Simulation summary

r²SCAN+rVV10 gives the etch step (*Ge)(*Si)(*SiH)SiH + HCl(g) → (*Ge)(*SiH)SiHCl + *SiH (HCl breaking the Si-Si back bond; Ge in place of one of the site's Si neighbours) on silicon (100)-(2×1) with a single hydrogen on each dimer atom (1.18 nm² cell) (remark: not checked against measurements) an adsorption energy of the reactant in the initial state, negative when bound of -0.17 eV.
rev-vdW-DF2//r²SCAN+rVV10 gives the reaction O-H* + WF6 → O-WF5* + HF (first ligand exchange) on α-cristobalite SiO₂(101) with 4.9 Q3 silanols (single Si-OH) per nm² (1.63 nm² cell) (remark: not checked against measurements) a ΔE_ads before reaction (negative if bound) of -0.25 eV, an energy of reaction between isolated reactants and isolated products of -0.06 eV, a reaction energy ΔE, separated reactants → separated products, at the most favorable site found of -0.13 eV, an energy change from separated reactants to products still adsorbed on the surface of -0.15 eV and a desorption energy of the volatile product of 0.09 eV.